formula & functional & d_min(C–Mo), adsorbate C to surface Mo [Å] & d_min(O–Mo), adsorbate O to surface Mo [Å] & length of the C–O bond in the adsorbed state [Å] & length of the O–H bond in the adsorbed state [Å] \\
\hline
COH adsorbed on Mo(321) & rev-vdW-DF2 & 2.11 & 2.32 & 1.45 & 0.98 \\